First-principles data

PbMoF6 (P312), +3% uniaxial strain along [0001], other dimensions held by sX-LDA → theoretical bandgap energy 2.18 eV
beta-FeSi2 by PBEsol0 → theoretical bandgap energy 2.37 eV [experiment: band gap = 0.87 eV (β, pseudo-direct, approximate)]
Zr4Ti4CuAg3 (I4mm) by hybrid DFT (HSE06) → theoretical bandgap energy 0.00 eV
Ta2Cr2AlC3 (P6_3/mmc) by PBEsol+DMFT → theoretical bandgap energy 0.00 eV
AgTaO3 (C2/m) by PBE0 → theoretical bandgap energy 3.99 eV
Cs2YInI6 (P4/mmm) by DFT (r2SCAN) → theoretical bandgap energy 0.00 eV
BaBi (P6_3/mmc) by optPBE-vdW → theoretical bandgap energy 0.00 eV
ZrTa3Pt2Ge4 (Cm), under uniaxial strain of -1% in the [001] direction by HSE12+SOC → theoretical bandgap energy 0.00 eV
Ni4CoSn (C2/m) by v2-sregTM → theoretical bandgap energy 0.00 eV
PtAgCu2 (P2/m) by PBEsol+SOC → theoretical bandgap energy 0.00 eV
CaReF6 (R-3), uniaxial ε_[0001] = -2.4%, ε_⊥ = 0 by hybrid DFT (HSE06) → theoretical bandgap energy 4.10 eV
PbB2ZrO6 (R-3), at 8 GPa by hybrid DFT (HSE06) → theoretical bandgap energy 5.27 eV